- Cs<sub>2</sub>TeCl<sub>4</sub>I<sub>2</sub> (101) surface (I4/mmm, #139), slab thickness = 12.5 Å: r²SCAN γ<sub>surf</sub> 0.06 J/m^2
- platinum gallium germanide (PtGaGe) (F-43m, #216), (110) slab, slab thickness = 4.2 Å: MACE-MPA-0 (machine-learned potential) γ<sub>surf</sub> 0.80 J/m^2